Computed values

Within DFT (r2SCAN), cubic rhodium metal (space group Fm-3m) (in compression along [100], other stresses relaxed) is found to have a separation r(Rh–Rh) of the neighboring atoms pulled apart most under compression to 0% strain of 2.687 Å, a separation r(Rh–Rh) of the neighboring atoms pulled apart most under compression to 0.8% strain of 2.694 Å, a separation r(Rh–Rh) of the neighboring atoms pulled apart most under compression to 2% strain of 2.704 Å, a separation r(Rh–Rh) of the neighboring atoms pulled apart most under compression to 4% strain of 2.724 Å, a separation r(Rh–Rh) of the neighboring atoms pulled apart most under compression to 6% strain of 2.746 Å and a separation r(Rh–Rh) of the neighboring atoms pulled apart most under compression to 8% strain of 2.771 Å.